First-principles data

At the vdW-DF2 level, a silicon-on-aluminum substitution (Si(Al)) in TiMo5Al2 (P-4m2) (substitution level 1/8) (remark: doubtful: it includes the strain energy of another functional's geometry) shows a substitutional energy of 0.15 eV.